{"compound": "hexagonal AlNbTiC", "space_group": "P-6m2", "system": "(0001) biaxial strain, ε = -1%", "method": "PBEsol", "unit cell dimension a [Å]": 3.019, "lattice parameter c [Å]": 13.89, "theoretical density [g/cm^3]": 5.445, "average nearest-neighbour interatomic distance [Å]": 2.295, "distance from niobium to the closest atom in its first coordination shell [Å]": 2.167, "longest Nb–neighbour distance in the first coordination sphere [Å]": 2.167}